DFT results

CaLaGaHfO6 (Pc), (10-2) surface by r²SCAN -> specific surface energy 1.48 J/m^2
Sc<sub>2</sub>Hf<sub>2</sub>TaSi<sub>3</sub> (scandium hafnium tantalum silicide) (No. 63), (1 1 1) surface by PBEsol -> specific surface energy 1.98 J/m^2
SrTiB<sub>2</sub>O<sub>6</sub> (10-14) (No. 148) by r2SCAN+rVV10 -> specific surface energy 0.87 J/m^2
ordered Mg<sub>0.75</sub>Cd<sub>0.25</sub>S (0 1 0) (No. 31), alternative slab cut by r2SCAN+rVV10 -> specific surface energy 0.71 J/m^2
Cs<sub>2</sub>PbSe<sub>2</sub> (cesium lead selenide) (No. 14), (1 1 -1) surface by r2SCAN+rVV10 -> specific surface energy 0.21 J/m^2
Fe<sub>2</sub>Co<sub>2</sub>O<sub>3</sub>N (1 1 1) (No. 35) by r²SCAN -> specific surface energy 1.05 J/m^2
RhSnCl<sub>5</sub> (rhodium tin chloride) (No. 14), (1 0 -1) surface by r²SCAN -> specific surface energy 0.02 J/m^2
Ca2Th2Ge3 (I213), (310) surface by r²SCAN -> specific surface energy 1.09 J/m^2
ZnOHF (1 0 0) (No. 62) by r²SCAN -> specific surface energy 0.53 J/m^2
ordered Ba<sub>0.75</sub>Sr<sub>2.25</sub>BiBr<sub>3</sub> (0 2 1) (No. 5) by r²SCAN -> specific surface energy 0.24 J/m^2
Zr<sub>3</sub>As (zirconium arsenide) (No. 63), (1 1 3) surface by r²SCAN -> specific surface energy 1.81 J/m^2
NbMo<sub>2</sub>O<sub>3</sub> (niobium molybdenum oxide) (No. 123), (1 0 2) surface by PBEsol -> specific surface energy 2.09 J/m^2
SnIr<sub>2</sub>TaZrSb (1 0 0) (No. 115) by PBEsol (remark: may be polar) -> specific surface energy 2.10 J/m^2
Zn<sub>2</sub>BeS<sub>3</sub> (zinc beryllium sulfide) (No. 36), (0 1 0) surface by r2SCAN+rVV10 -> specific surface energy 0.68 J/m^2
Ti3P-type Ta<sub>3</sub>Ge (1 2 0) by r²SCAN -> specific surface energy 2.45 J/m^2
Sc<sub>2</sub>O (scandium oxide) (No. 164), (10-11) surface by r2SCAN+rVV10 -> specific surface energy 1.57 J/m^2
In<sub>4</sub>Nb<sub>7</sub>Mo<sub>5</sub>O<sub>24</sub> (indium niobium molybdenum oxide) (No. 38), (1 0 0) surface by r²SCAN -> specific surface energy 0.10 J/m^2
Lu3Mg2GaHf2O12 (I41/acd), (101) surface by r²SCAN (remark: may be polar) -> specific surface energy 1.68 J/m^2
Sr<sub>8</sub>O<sub>7</sub> (strontium oxide) (No. 225), (2 1 0) surface by r²SCAN -> specific surface energy 0.75 J/m^2
Ti<sub>16</sub>N<sub>17</sub> (titanium nitride) (No. 87), (2 1 0) surface by r2SCAN+rVV10 -> specific surface energy 1.86 J/m^2
Cu2Ga2SeS3 (C2), (001) surface by r²SCAN -> specific surface energy 0.54 J/m^2
Al<sub>5</sub>Ge (aluminum germanide) (No. 65), (1 5 1) surface by r²SCAN -> specific surface energy 0.81 J/m^2
SrZn<sub>3</sub>Ti<sub>4</sub>O<sub>12</sub> (strontium zinc titanium oxide) (No. 204), (2 1 1) surface by r²SCAN -> specific surface energy 1.28 J/m^2
Ta<sub>2</sub>TiON<sub>4</sub> (0 2 3) (No. 63) by r²SCAN -> specific surface energy 1.12 J/m^2